1. IrMnLiO6(11-20) in P312, #149, film 5.0 angstroms in thickness: r2SCAN+rVV10 largest local spin magnetic moment μ_spin 1.569 Bohr magnetons